Compound & Symmetry & Case & Method & Remark & Metastable charge-state transition level (-5/-6) referenced to the VBM [eV] \\
\hline
HfO2 & Pca21 & W on Hf's site & r2SCAN & some electrons of W_Hf(-6) may be the host's own; W_Hf(-6) may not be converged; the host may rearrange around W_Hf(-6) & 4.97 \\